## LuAlO3 (space group Pnma)
PBE0 results
magnetic moment per atom: 0.0 Bohr magnetons per atom

## trigonal Al3GeTe2 (space group P3m1)
DFT (r2SCAN) results
density: 3.86 g/cm3
signed distance to the hull of all other phases (positive above): 114 meV/atom
crystal binding energy relative to isolated atoms: 3.42 eV/atom
electronic density of states at the Fermi level N(EF): 0.26 per eV per atom

## ZnPt2Ru3O12 (space group P-421m)
DFT (r2SCAN) results
site magnetic moment (max.): 1.25 μ_B
μ_0M_s: 0.00 T
spin polarization ratio at the Fermi energy (absolute value): 0.00 %

## rhombohedral AlCuZn2 (space group R3m), spin-paired calculation
DFT (r2SCAN) results
density: 6.10 g/cm3
crystal binding energy relative to isolated atoms: 2.64 eV/atom
electronic density of states at the Fermi level N(EF): 0.27 per eV per atom

## pyrochlore calcium pyroantimonate
hybrid DFT (HSE06) results
magnetic moment per atom: 0.0 Bohr magnetons per atom

## cubic Al12Cd4Mg13 (space group I-43m)
DFT (r2SCAN) results
atomic volume: 20 Å3/atom

## Eu3GaO (space group Cmcm)
DFT (r2SCAN) results
calculated E_gap: 0.0 eV

## tetragonal Cd6In2Li3Se8Te4Tl (space group P-4)
G0W0 with spin-orbit coupling results
calculated E_gap: 1.6 eV